amorphous In-Ga-Zn oxide (In:Ga:Zn = 2:1:1), O atom (bonded to 3 In and 1 Zn; 3.24 Å from the defect) at interstitial H (charge +1; as a hydroxyl; nearest metals Zn at 2.6 Å, In at 2.6 Å, In at 2.6 Å, Zn at 3.0 Å and Ga at 3.0 Å)
functional: HSE06 on r²SCAN geometries
remark: such values missed their lab check; a learned potential made the glass
¹⁷O quadrupolar coupling constant C_Q: -2.08 MHz

(100) ScF₃ at the fivefold site, reaction Sc(NMe2)* + 2 F* → Sc vacancy + ScF2(NMe2)(g) at a top Sc atom (originally bonded to 5 F), surface area of 1.62 nm² per cell
functional: r²SCAN+rVV10
remark: not checked against measurements; a state may be metastable; the vacancy's form may be peculiar to r2SCAN+rVV10
energy cost of releasing the etch product from the surface into the gas phase: 5.52 eV

layered hexagonal Al₀.₈₃Sc₀.₁₇N alloyed with Y (12.5% of the cation sublattice), flat layers imposed, fully relaxed, single Al₃₄Sc₈Y₆N₄₈ SQS
functional: DFT-LDA
remark: not checked against measurements
a: 3.429 Å
lattice constant c: 4.298 Å

gas-phase dissociative ionization e⁻ + AlMe2(NSi2H6) → AlMe(NSi2H6)⁺ (rearranged) + CH3 + 2 e⁻
functional: B2GP-PLYP-D3(BJ)//ωB97X-D3(BJ)
remark: not checked against measurements
thermochemical onset at 0 K: 9.58 eV